- InGaZnO4 (amorphous, low density, 5.24 g/cm³), In atom (bonded to 6 O at 2.06 to 2.40 Å), defect-free, melt-quenched sample 3: LAK on r2SCAN geometries (remark: such values missed their lab check, which had only other elements; a learned potential made the glass) quadrupole coupling C_Q of ¹¹⁵In -129 MHz